Simulation summary

[HSE06] Sc3BiTe2 in I4/mmm, (110) surface, 11.7 Å film (remark: doubtful: it includes the strain energy of another functional's geometry): surface energy = 0.30 J/m2
[PBEsol] In2AlSb3(010) surface in Imm2, #44, 13.6 Å slab: surface energy = 0.45 J/m2
[HSE06] RhAg8(100) surface in I4/mmm, #139, 8.5 Å slab (remark: doubtful: it includes the strain energy of another functional's geometry): surface energy = 0.94 J/m2
[PET-MAD-S 1.6 (machine-learned potential)] Nb3V4Sn2(11-20) surface in P-3m1, #164, 4.5 Å slab: surface energy = 1.99 J/m2
[HSE06] FePt2(001) surface in I4/mmm, #139, 22.6 Å slab (remark: doubtful: it includes the strain energy of another functional's geometry): surface energy = 1.46 J/m2
[HSE06] MgCd2Se3(10-10) surface in P-3m1, #164, 10.3 Å slab: surface energy = 0.67 J/m2
[PET-OMat-S (machine-learned potential)] Pt2B(10-11) surface in P63/mmc, #194, 4.9 Å slab: surface energy = 0.92 J/m2
[LDA] ZrTiAg(100) surface in P4/nmm, #129, 10.4 Å slab (remark: doubtful: it includes the strain energy of another functional's geometry): surface energy = 2.15 J/m2